{"compound": "NiCu8Al3", "space_group": "I-4m2", "system": "on the lattice of NiCu8Sn3", "method": "DFT-PBE", "near-Fermi-level density of states (DOS, window half-width ≈ 0.4 eV) [states/eV per atom]": 0.372}